At the PBEsol level, a (001) slab of TiTe2 (titanium(IV) telluride) in Fd-3m, No. 227 (slab thickness = 8.1 Å) shows an average nearest-neighbor distance ⟨d_NN⟩ of 2.681 Å, a slab thickness between the outermost nuclei of 5.877 Å and a closest atom–atom distance of 2.634 Å. At the PBEsol level, a (100) surface slab of TaAsP (~12 Å thick, indexed on the ordered crystal's axes, outermost As replaced by Bi) shows an average nearest-neighbor distance ⟨d_NN⟩ of 2.568 Å, a vertical height h between the lowest and highest atoms of 10.99 Å and a first-neighbor distance from a substitutional site to the film's host atoms of 3.075 Å. At the LDA level, AgTi2(001) in I4/mmm, No. 139 (slab thickness = 6.0 Å) shows an average nearest-neighbor distance ⟨d_NN⟩ of 2.800 Å, a slab thickness between the outermost nuclei of 3.884 Å and a closest atom–atom distance of 2.800 Å. At the r2SCAN level, the (0001) surface of alpha-quartz GeO2 in P3221 (7.6 Å film) shows an average nearest-neighbor distance ⟨d_NN⟩ of 1.753 Å, a slab thickness between the outermost nuclei of 5.539 Å and a closest atom–atom distance of 1.724 Å. At the PBE level, MnNaP(100) in P4/nmm, No. 129 (slab thickness = 5.6 Å) shows an average nearest-neighbor distance ⟨d_NN⟩ of 2.512 Å, a slab thickness between the outermost nuclei of 4.135 Å and a closest atom–atom distance of 2.251 Å. According to PBEsol, the (010) surface of Sn2Sb2Te5 in Cm (12.4 Å film) has an average nearest-neighbor distance ⟨d_NN⟩ of 2.900 Å, a slab thickness between the outermost nuclei of 10.20 Å and a closest atom–atom distance of 2.823 Å. At the r2SCAN level, MoTaC2(11-20) in P-6m2, No. 187 (slab thickness = 8.9 Å) shows an average nearest-neighbor distance ⟨d_NN⟩ of 2.119 Å, a slab thickness between the outermost nuclei of 7.292 Å and a closest atom–atom distance of 1.992 Å. According to PBE, the (100) surface of HfIrSi2 in Pmn21 (6.1 Å film) has an average nearest-neighbor distance ⟨d_NN⟩ of 2.512 Å, a slab thickness between the outermost nuclei of 4.399 Å and a closest atom–atom distance of 2.356 Å. At the PBEsol level, PtAu(110) in P4/mmm, No. 123 (slab thickness = 11.9 Å) shows an average nearest-neighbor distance ⟨d_NN⟩ of 2.783 Å, a slab thickness between the outermost nuclei of 10.08 Å and a closest atom–atom distance of 2.727 Å. At the PBE level, CoMnB2(100) in Pmn21, No. 31 (slab thickness = 9.1 Å) shows an average nearest-neighbor distance ⟨d_NN⟩ of 1.940 Å, a slab thickness between the outermost nuclei of 7.641 Å and a closest atom–atom distance of 1.770 Å. At the PBEsol level, SnSeTe(11-20) in P3m1, No. 156 (slab thickness = 6.2 Å) shows an average nearest-neighbor distance ⟨d_NN⟩ of 2.690 Å, a slab thickness between the outermost nuclei of 4.925 Å and a closest atom–atom distance of 2.619 Å. At the PBE level, a (001) slab of Te (tellurium) in Pm-3m, No. 221 (slab thickness = 12.8 Å) shows an average nearest-neighbor distance ⟨d_NN⟩ of 3.115 Å, a slab thickness between the outermost nuclei of 9.413 Å and a closest atom–atom distance of 3.046 Å. At the PBEsol level, the (010) surface of PtPdSi2 in Pmc21 (18.0 Å film) shows an average nearest-neighbor distance ⟨d_NN⟩ of 2.404 Å, a slab thickness between the outermost nuclei of 16.75 Å and a closest atom–atom distance of 2.363 Å. According to PBE, the (11-20) surface of CdNiSe2 in R3m (6.1 Å film) has an average nearest-neighbor distance ⟨d_NN⟩ of 2.383 Å, a slab thickness between the outermost nuclei of 4.933 Å and a closest atom–atom distance of 2.290 Å. According to PBE+D3(BJ), a 2D form of Ti2N2ClBr in R3m, No. 160 (thickness 1 layer) has an average nearest-neighbor distance ⟨d_NN⟩ of 2.229 Å, a vertical height h between the lowest and highest atoms of 6.080 Å and a length of lattice vector a of 3.397 Å. According to PBE, C49 titanium disilicide(001) in Cmcm, No. 63 (slab thickness = 7.2 Å) has an average nearest-neighbor distance ⟨d_NN⟩ of 2.470 Å, a slab thickness between the outermost nuclei of 5.587 Å and a closest atom–atom distance of 2.380 Å. At the PBEsol level, a (11-20) slab of MgO2 (magnesium dioxide) in R-3m, No. 166 (slab thickness = 7.9 Å) shows an average nearest-neighbor distance ⟨d_NN⟩ of 1.660 Å, a slab thickness between the outermost nuclei of 6.243 Å and a closest atom–atom distance of 1.472 Å. According to PBE+D3(BJ), a 2D form of YOI (yttrium oxide iodide) in P4/nmm, No. 129 (number of layers: 2) has an average nearest-neighbor distance ⟨d_NN⟩ of 2.614 Å, a vertical height h between the lowest and highest atoms of 15.13 Å and an average spacing between neighboring layers of 9.132 Å. At the PBEsol level, a (100) slab of MnAs (manganese monoarsenide) in Pnma, No. 62 (slab thickness = 5.4 Å) shows an average nearest-neighbor distance ⟨d_NN⟩ of 2.422 Å, a slab thickness between the outermost nuclei of 5.074 Å and a closest atom–atom distance of 2.414 Å. At the PBEsol level, ZnMgSSe(11-20) in R3m, No. 160 (slab thickness = 8.0 Å) shows an average nearest-neighbor distance ⟨d_NN⟩ of 2.358 Å, a slab thickness between the outermost nuclei of 6.771 Å and a closest atom–atom distance of 2.242 Å. According to PBE, VNbAsP(100) in Imm2, No. 44 (slab thickness = 6.6 Å) has an average nearest-neighbor distance ⟨d_NN⟩ of 2.420 Å, a slab thickness between the outermost nuclei of 5.564 Å and a closest atom–atom distance of 2.346 Å. At the PBEsol level, a (100) slab of AgInSe2 (silver indium diselenide) in P4/nmm, No. 129 (slab thickness = 7.9 Å) shows an average nearest-neighbor distance ⟨d_NN⟩ of 2.563 Å, a slab thickness between the outermost nuclei of 9.067 Å and a closest atom–atom distance of 2.506 Å. According to PBEsol, the (110) surface of V2MnCo in P4/mmm (4.0 Å film) has an average nearest-neighbor distance ⟨d_NN⟩ of 2.310 Å, a slab thickness between the outermost nuclei of 2.021 Å and a closest atom–atom distance of 2.303 Å. At the r2SCAN+D3(BJ) level, a 2D form of ordered In0.5Ga0.5Se in R3m, No. 160 (thickness 1 layer) shows an average nearest-neighbor distance ⟨d_NN⟩ of 2.555 Å, a vertical height h between the lowest and highest atoms of 5.069 Å and a length of lattice vector a of 3.878 Å. At the PBEsol level, InAl5P6(010) in Cm, No. 8 (slab thickness = 11.7 Å) shows an average nearest-neighbor distance ⟨d_NN⟩ of 2.363 Å, a slab thickness between the outermost nuclei of 10.52 Å and a closest atom–atom distance of 2.330 Å. According to r2SCAN, a (100) slab of LuNi2B2C (lutetium nickel borocarbide) in I4/mmm, No. 139 (slab thickness = 6.9 Å) has an average nearest-neighbor distance ⟨d_NN⟩ of 1.817 Å, a slab thickness between the outermost nuclei of 5.367 Å and a closest atom–atom distance of 1.451 Å. According to PBE, Ga3As2Sb(010) in Imm2, No. 44 (slab thickness = 12.6 Å) has an average nearest-neighbor distance ⟨d_NN⟩ of 2.526 Å, a slab thickness between the outermost nuclei of 10.97 Å and a closest atom–atom distance of 2.497 Å. At the r2SCAN+rVV10 level, a 2D form of ordered W0.5Mo0.5Se2 in C2/m, No. 12 (thickness 1 layer) shows an average nearest-neighbor distance ⟨d_NN⟩ of 2.530 Å, a vertical height h between the lowest and highest atoms of 3.329 Å, a length of lattice vector a of 3.306 Å and a unit cell dimension b of 5.728 Å. According to PBEsol, β-Cu2BaS2(100) (slab thickness = 5.8 Å) has an average nearest-neighbor distance ⟨d_NN⟩ of 2.416 Å, a slab thickness between the outermost nuclei of 4.301 Å and a closest atom–atom distance of 2.215 Å. At the PBE level, ordered Cd0.5Zn0.5O(010) in Pmc21, No. 26 (slab thickness = 6.1 Å) shows an average nearest-neighbor distance ⟨d_NN⟩ of 1.996 Å, a slab thickness between the outermost nuclei of 4.069 Å and a closest atom–atom distance of 1.943 Å. At the PBEsol level, Bi3Pd2Pt(11-20) in R-3c, No. 167 (slab thickness = 11.2 Å) shows an average nearest-neighbor distance ⟨d_NN⟩ of 2.782 Å, a slab thickness between the outermost nuclei of 9.614 Å and a closest atom–atom distance of 2.767 Å. At the PBEsol level, the (11-20) surface of Zr2AlC MAX phase in P63/mmc (8.2 Å film) shows an average nearest-neighbor distance ⟨d_NN⟩ of 2.313 Å, a slab thickness between the outermost nuclei of 6.458 Å and a closest atom–atom distance of 2.148 Å.